First-principles data

Within DFT (r2SCAN), a Ga atom (bonded to 4 O; 3.90 Å from the defect) at an O vacancy (charge +2; the missing O was bonded to 1 In, 1 Ga and 1 Zn; nearest metals In at 1.9 Å, Zn at 2.0 Å, Ga at 2.5 Å, Ga at 3.1 Å and Ga at 3.3 Å) in a-InGaZnO4 model prepared by cooling at 270 K/ps (remark: not checked against measurements; a learned potential made the glass; without the cell's charged background, about 0.2 eV higher per unit of positive charge; with the core hole its sign may differ) is found to have an initial-state ΔBE(Ga 1s) vs. the Ga mean in the defect-free film of 0.35 eV and an initial-state Ga 1s core-level binding energy shift relative to the same atom in the defect-free structure of 0.15 eV.